Computed values

| crystal | symmetry | functional | D_calc [g/cm^3] | energy relative to the most stable decomposition products [meV/atom] | cohesive energy [eV/atom] |
|---|---|---|---|---|---|
| (C2H7ON4)(C2N3) | C2/c, monoclinic | r²SCAN+rVV10 | 1.57 | 115 | 4.62 |